First-principles data

According to r2SCAN+rVV10, the band of the C-N stretch of N bonded to C and Mo (mixed with the Mo-N stretch of N bonded to C and Mo; the higher in wavenumber of 2 such; one mode per cell) at the reacting site after the step O-H* + Mo(NtBu)2(NMe2)2 → O-Mo(NtBu)2(NMe2)* + HNMe2 on α-cristobalite SiO2(101) with a single-silanol density of 4.9 nm⁻² (simulation cell of 1.6 nm²) (remark: such values missed their lab check in r2SCAN+rVV10; the product may have lower forms) has a harmonic vibrational wavenumber ν̃ of 1261 cm⁻¹ and a harmonic wavenumber after deuteration (H → D) of 1262 cm⁻¹.